DFT results

HSEsol gives Pb7MgSn8Te16 in Cm, monoclinic a ρ_calc of 7.27 g/cm³ and a signed distance to the hull of all other phases (positive above) of 12 meV/atom.

r²SCAN+rVV10 gives SrSn2O3 in Pcca, orthorhombic a ρ_calc of 4.60 g/cm³, a signed distance to the hull of all other phases (positive above) of 139 meV/atom and an atomization energy per atom of 4.90 eV atom⁻¹.

r2SCAN gives LaSnO in P4/nmm, tetragonal a ρ_calc of 6.46 g/cm³, a signed distance to the hull of all other phases (positive above) of -64 meV/atom, an atomization energy per atom of 5.70 eV atom⁻¹ and a DOS(EF) of 0.21 per eV per atom.

r²SCAN+rVV10 predicts that HoBiTe3 in R3m, rhombohedral has a ρ_calc of 7.35 g/cm³ and a signed distance to the hull of all other phases (positive above) of 24 meV/atom.

r²SCAN+rVV10 gives LaCuTeS in P2_1/c, monoclinic a ρ_calc of 6.44 g/cm³, a signed distance to the hull of all other phases (positive above) of -27 meV/atom and an atomization energy per atom of 5.00 eV atom⁻¹.

r²SCAN+rVV10 predicts that La3MgBi5 in P6_3/mcm, hexagonal has a ρ_calc of 9.06 g/cm³, a signed distance to the hull of all other phases (positive above) of 46 meV/atom, an atomization energy per atom of 3.92 eV atom⁻¹ and a DOS(EF) of 0.57 per eV per atom.

r2SCAN predicts that AgInTeSe in I212121 has a ρ_calc of 5.75 g/cm³, a signed distance to the hull of all other phases (positive above) of 12 meV/atom and an atomization energy per atom of 2.96 eV atom⁻¹.

r2SCAN predicts that MgAl2SnN4 in Pmn21 has a ρ_calc of 4.37 g/cm³, a signed distance to the hull of all other phases (positive above) of 24 meV/atom and an atomization energy per atom of 4.96 eV atom⁻¹.

r2SCAN gives Ti2GeSi in P21/m a ρ_calc of 5.31 g/cm³, a signed distance to the hull of all other phases (positive above) of 15 meV/atom, an atomization energy per atom of 5.18 eV atom⁻¹ and a DOS(EF) of 0.24 per eV per atom.

r2SCAN predicts that TiTa3N4 in Pm-3m, cubic has a ρ_calc of 12.95 g/cm³, a signed distance to the hull of all other phases (positive above) of 265 meV/atom, an atomization energy per atom of 7.20 eV atom⁻¹ and a DOS(EF) of 0.42 per eV per atom.

r²SCAN+rVV10 gives Cd5SeS4 in I-4m2, tetragonal a ρ_calc of 4.98 g/cm³, a signed distance to the hull of all other phases (positive above) of 5 meV/atom and an atomization energy per atom of 2.93 eV atom⁻¹.

r2SCAN predicts that Mo8BC7 in Fm-3m, cubic (spin-unpolarized) has a ρ_calc of 8.57 g/cm³, an atomization energy per atom of 6.42 eV atom⁻¹ and a DOS(EF) of 0.561 per eV per atom.